Simulation summary

Q: What does r²SCAN+D4 give for a Cs(Rb) center in Rb2SeF4Br2 (I4/mmm) (1 out of 8) (remark: doubtful: it includes the strain energy of another functional's geometry)?
A: The energy of substitution is 0.0 eV.

Task: estimate the PET-OMAD-S (machine-learned potential) result for In substituting for Sb (site 1 of 2) in Ca8BiSb5 (I-4) (1 in 10).
Answer: energy of substitution 1.3 eV

Task: estimate the r²SCAN+SOC result for Sn substituting for Ti (site 2 of 3) in SrPb2Ti3O9 (Pm) (1 in 6).
Answer: energy of substitution 5.0 eV

Task: estimate the BEEF-vdW result for a Ga(Si) center (site 1 of 4) in hafnium tungsten titanium silicide HfW2TiSi4 (Pm) (1 out of 16) (remark: doubtful: it includes the strain energy of another functional's geometry).
Answer: energy of substitution 0.8 eV

Task: estimate the PET-OMAD-S (machine-learned potential) result for Sb substituting for Sn (site 1 of 3) in Sn5Te6 (C2/m) (1 in 15) (remark: doubtful: it includes the strain energy of another functional's geometry).
Answer: energy of substitution 0.3 eV

Task: estimate the DFT (r2SCAN) result for Cl substituting for Se (site 3 of 3) in Li2Ta2Se3S (P3m1) (1 in 12).
Answer: energy of substitution 1.4 eV

Task: estimate the hybrid DFT (HSE06) result for a S(Br) center (site 2 of 2) in K2RbSbBr6 (R3) (1 out of 18).
Answer: energy of substitution 2.3 eV

Task: estimate the DFT (r2SCAN) result for a vanadium dopant on a Ti site in TiCo4Au intermetallic (F-43m) (1 out of 4) (remark: doubtful).
Answer: energy of substitution 0.8 eV

Task: estimate the BEEF-vdW result for a Fe(Mo) center (site 2 of 2) in zirconium molybdenum rhenium sulfide ZrMo2ReS8 (Pmm2) (1 out of 4) (remark: doubtful: it includes the strain energy of another functional's geometry).
Answer: energy of substitution 1.4 eV

Task: estimate the hybrid DFT (HSE06) result for a Ta(Nb) center (site 1 of 2) in hafnium niobium carbide Hf2Nb3C5 (C2/m) (1 out of 9).
Answer: energy of substitution -0.2 eV

Q: What does HSE06+D3(BJ) give for a Sc(Mo) center (site 2 of 2) in tantalum molybdenum selenide TaMo3Se8 (Imm2) (1 out of 6) (remark: doubtful: it includes the strain energy of another functional's geometry)?
A: The energy of substitution is 0.2 eV.

Q: What does r²SCAN-L give for a Sn(As) center in titanium arsenide Ti2As (Pnma) (1 out of 8)?
A: The energy of substitution is 2.2 eV.

Q: What does r²SCAN+rVV10 give for an Au(V) center in scheelite-type VYO4 (1 out of 4) (remark: doubtful: it includes the strain energy of another functional's geometry)?
A: The energy of substitution is 12.5 eV.

Task: estimate the MACE-MPA-0 (machine-learned potential) result for a Mg(Bi) center in Bi2Pd intermetallic (Fm-3m) (1 out of 16).
Answer: energy of substitution -0.4 eV

Q: What does hybrid DFT (HSE06) give for a Ti(Ta) center (16-fold site) in Ta (P6_3/mmc) (1 out of 36)?
A: The energy of substitution is 0.9 eV.

Q: What does hybrid DFT (HSE06) give for a Cd(Al) center in RuCuAl2 intermetallic (Fm-3m) (1 out of 16)?
A: The energy of substitution is 1.7 eV.

Task: estimate the GAM result for a Nb(Ta) center in TaNi3 intermetallic (P6_3/mmc) (1 out of 6).
Answer: energy of substitution 0.2 eV

Q: What does DFT (PBEsol) give for a Si(Sn) center in SnSrGeO5 (C2/c) (1 out of 4)?
A: The energy of substitution is -2.5 eV.

Q: What does DFT (r2SCAN) give for a Ca(Ba) center in cubic perovskite NbBaO3 (Pm-3m) (1 out of 8)?
A: The energy of substitution is 0.8 eV.

Q: What does DFT (PBEsol) give for a Lu(Ba) center in NiAs-type BaO (1 out of 18) (remark: doubtful)?
A: The energy of substitution is -0.5 eV.

Task: estimate the r²SCAN+D3(BJ)-ATM result for a S(O) center (next to 1 Al) in calcium aluminum oxide Ca3Al2O6 (I4/mmm) (1 out of 30).
Answer: energy of substitution 3.3 eV

Task: estimate the DFT (LDA) result for a Sb(Te) center (6-fold site) in Bi2Te3-type In2Te3 (1 out of 21) (remark: doubtful: it includes the strain energy of another functional's geometry).
Answer: energy of substitution 0.7 eV

Q: What does DFT (r2SCAN) give for a Se(Br) center in a sheet of lanthanum bromide LaBr2 (1 out of 24) (remark: doubtful: the cells may differ in a second way, such as a distortion that only some of them made, so their differences needn't come from the stated change)?
A: The energy of substitution is -0.1 eV.

Task: estimate the r²SCAN+SOC result for a W(Ti) center in chromium titanium germanide CrTi2Ge2 (P4/mbm) (1 out of 12) (remark: doubtful: it includes the strain energy of another functional's geometry).
Answer: energy of substitution 2.0 eV